Simulation summary

tetragonal Al2Co2NiRu3 (#123) by DFT (PBEsol) => calculated E_gap 0.0 eV
orthorhombic B4N3P (#38) by v2-sregTM => orientationally averaged effective hole mass (harmonic average) 0.293 m_0
tetragonal Co4FeMn3 (#139) by DFT (PBEsol) (remark: doubtful) => ΔEf -0.1 eV per atom
monoclinic Ca3MgMo4O16 (#5), +3% shear deformation between [001] and [010] by HSEsol => calculated E_gap 4.2 eV
trigonal Al3Ga3N2P4 (#156) by DFT (r2SCAN) => polycrystalline shear wave velocity 4.080 km/s, elastic Debye temperature θD 526.4 K
rhombohedral Br6KLaLi2 (#146) by MACE-MPA-0 (machine-learned potential) => ΔEf -1.9 eV per atom
orthorhombic Ag2HgSe2SiTe2 (#42) by DFT (r2SCAN) => volume per atom 29 Å^3/atom
cubic perovskite barium metasilicate by SevenNet-l3i5+D3(BJ) (machine-learned potential) => vL (polycrystal) 7.374 km/s, polycrystalline shear wave velocity 4.110 km/s, elastic Debye temperature θD 610.8 K
tetragonal Al4Nb2Y (#139) by optB88-vdW => volume per atom 19 Å^3/atom
tetragonal Co3Sb4Sr2 (#115) by PET-OMat-S (machine-learned potential) => shear modulus (VRH average) 34.54 GPa, VRH Young's modulus 87.18 GPa, elastic stiffness c11 121.1 GPa, elastic stiffness c12 36.39 GPa, elastic stiffness c13 39.44 GPa, elastic stiffness c33 83.57 GPa
trigonal AlGa7S3Se5 (#156), under an applied pressure of 2 GPa by HSE06+D3 => volume change -6.619 %
WIr3Co2 (C2/m) by PBEsol+DMFT => maximum dynamically screened moment of a d shell in the paramagnetic state 0.453 μ_B, highest instantaneous on-site magnetic moment of the d electrons 1.543 μ_B, mass enhancement m*/m 1.449
orthorhombic Mo6NbTa5 (#71) by PET-OMat-S (machine-learned potential) => incompressibility 220 GPa
tetragonal CGa2Sc4 (#139) by mBEEF => near-Fermi-level density of states (DOS, window half-width ≈ 0.2 eV) 0.495 states/eV per atom
CaMnF6 (C2/m) by DFT (PBEsol) => ΔEf -2.9 eV per atom
trigonal AlAs2In2N (#164) by DFT (r2SCAN) => near-Fermi-level density of states (DOS, window half-width ≈ 0.2 eV) 0.310 states/eV per atom
CdHgZn4Se6 (P3m1) by DFT (PBEsol) => volume per atom 24 Å^3/atom
tetragonal yttrium niobate (#88) by DFT (LDA) (remark: doubtful) => orientationally averaged effective hole mass (harmonic average) 1.806 m_0
tetragonal GeP4SiZn2 (#82) by hybrid DFT (HSE06) (remark: doubtful: it includes the strain energy of another functional's geometry) => ΔEf -0.3 eV per atom
scheelite LuNbO4 (I41/a), +0.8% biaxial strain in the (001) plane by SevenNet-l3i5 (machine-learned potential) => strain energy Es 1.570 meV/atom, mean biaxial stress (tension positive) 2.549 GPa
tetragonal Co4Ga3Sn (#123) by PET-OMat-S (machine-learned potential) (remark: without LO-TO splitting) => top zone-centre optical mode 235 cm^-1
trigonal CTaTe2V (#156), using the VTaCSe2 cell parameters by rev-vdW-DF2 => near-Fermi-level density of states (DOS, window half-width ≈ 0.2 eV) 0.396 states/eV per atom
niobium, +5.4% shear deformation between [110] and [001] by DFT (LDA) (remark: doubtful: the k-mesh, or the interpolation on it, may be too coarse) => strain energy Es 1.675 meV/atom, stress in shear 0.648 GPa
tetragonal AlMn2 (#139), (110) in-plane biaxial strain of -0.5% by DFT (r2SCAN) => volume per atom 11 Å^3/atom
monoclinic La8Pt2S3Se2Te (#12), (100) in-plane biaxial strain of -0.75% by HISS => near-Fermi-level density of states (DOS, window half-width ≈ 0.4 eV) 0.475 states/eV per atom, strain energy Es 1.725 meV/atom, mean biaxial stress (tension positive) -1.387 GPa
triclinic AlAsGa3P2Sb (#1) by hybrid DFT (HSE06) => unit-cell parameter a 7.705 Å, lattice parameter b 7.716 Å, c-axis lattice parameter 8.022 Å, mass density 4.479 g/cc, mean distance to the closest neighbouring atom 2.410 Å, minimum distance from P to its nearest neighbors 2.356 Å
Hf2Ir2Co2GaAl (P-4m2), -1.6% biaxial strain in the (001) plane by MACE-MPA-0 (machine-learned potential) => strain energy Es 2.045 meV/atom, mean biaxial stress (tension positive) -1.194 GPa
monoclinic Al2In4Y3 (#12) by PET-OMat-S (machine-learned potential) => volume per atom 24 Å^3/atom
orthorhombic potassium uranate (#65) by DFT (r2SCAN) => static εr 7
MgZn4S4Te (Imm2) by DFT (PBEsol) => average electron effective mass 0.16 m_0
tetragonal BeCu2GeO4 (#82) by DFT (LDA) => near-Fermi-level density of states (DOS, window half-width ≈ 0.2 eV) 0.562 states/eV per atom
monoclinic ordered Sn1.5Si1.5N4 (#6) by TASK => threshold energy for strong absorption (10 per micrometer) 4.259 eV, R(589 nm) 12.73 %, optical constant n at 589 nm 2.109, extinction coefficient κ (λ = 589 nm) 0.000, optical constant n at 193 nm 2.183, extinction coefficient κ (λ = 193 nm) 0.571